r²SCAN+U gives tetragonal V3Y4SiO16 in P-4m2 an E_form of -3.2 eV/atom.

r²SCAN+U+rVV10 gives CuTcO4 in P-43m a bulk modulus B0 of 94 GPa.

DFT (r2SCAN) gives the (111) surface of MgPt2Sn3 in Pn-3m a γ_surf of 0.8 J m-2.

DFT (r2SCAN) predicts that rhombohedral Hf3BaN4 in R-3m has a density of 11.21 g/cm3, a ΔE vs. competing phases of 58 meV atom⁻¹, an E_coh per atom of 6.72 eV/atom and a density of states at the Fermi level of 0.26 per eV per atom.

DFT (r2SCAN) gives B2 RuZr a weighted surface energy of the Wulff shape of 2.35 J m-2, a Wulff area ratio A_{hkl}/A_total for the dominant form of 45 %, a particle flatness (Wulff model) of 1, a particle elongation (Gibbs–Wulff construction) of 1, a sphericity of the equilibrium crystal shape of 0.97 and a formation energy E_f of 5 nm NPs of -0.406 eV/atom.

hybrid DFT (HSE06) predicts that Mg3HfSn4I18 in C2 has a computed band gap including spin-orbit coupling of 2.15 eV, a density of 4.28 g/cm3 and a ΔE vs. competing phases of 30 meV atom⁻¹.

DFT (r2SCAN) predicts that a monoclinic TiMg6O8(110) slab in C2/m (remark: may be polar) has a γ_surf of 2.2 J m-2.

hybrid DFT (HSE06) predicts that tetragonal InKGe4Se10 in I-4 has a computed smallest valence-to-conduction band separation at the same k-point of 2.89 eV and a computed band gap including spin-orbit coupling of 2.62 eV.

DFT (r2SCAN) gives a hexagonal VTa3N4(10-11) slab in P-6m2 a γ_surf of 2.9 J m-2.

DFT (r2SCAN) gives tetragonal Cu2BaSe2 in I4/mmm a bulk modulus B0 of 62 GPa.

r²SCAN+D4 gives rhombohedral P2Te3O14 in R-3m a net spin moment of 0.0 μ_B/atom.

r²SCAN+rVV10 gives a cubic Ti2CaRaO6(310) slab in Pm-3m (remark: perhaps lowered by a distortion) a γ_surf of 1.2 J m-2.

DFT (r2SCAN) predicts that CaNi7Al8 in R3m has an E_form of -0.6 eV/atom.

hybrid DFT (HSE06) predicts that orthorhombic ordered Sn0.5Si0.5OF2 in Cmme has a computed electronic band gap of 5.4 eV.

DFT (r2SCAN) gives rhombohedral SnNa8O6 in R-3 a bulk modulus B0 of 73 GPa.

DFT (r2SCAN) predicts that a monoclinic Os5TaTi3Ge(30-1) slab in P2_1/m has an E_vac − EF of 4.7 eV.

DFT (r2SCAN) predicts that monoclinic Cd2Cs2O3 in P2_1/c has an elastic shear modulus of 22 GPa and a Young's modulus of 58 GPa.

DFT (r2SCAN) predicts that Zr3FeN in Cmcm has an atomic volume of 16 Å^3/atom.

DFT (r2SCAN) predicts that HfTiB4 in P6/mmm has a net spin moment of 0.0 μ_B/atom.

r²SCAN+U+rVV10 gives a monoclinic Cr4Fe2O15(20-1) slab in C2 a γ_surf of 0.4 J m-2.

DFT (r2SCAN) gives CuZn2Al in Pmm2 an atomic volume of 14 Å^3/atom.

DFT (r2SCAN) gives cubic AlZr6Ge in Fm-3m an E_form of -0.3 eV/atom.

hybrid DFT (HSE06) predicts that orthorhombic Y3La5O12 in I2_12_12_1 has a computed electronic band gap of 4.7 eV.

hybrid DFT (HSE06) gives monoclinic AsO2 in P2_1 a computed electronic band gap of 5.2 eV.